Calculated properties

1. NaPbVF₆ (space group P3̄1c): hybrid DFT (HSE06) sizes of the largest moments within atomic spheres (V) 1.55 μB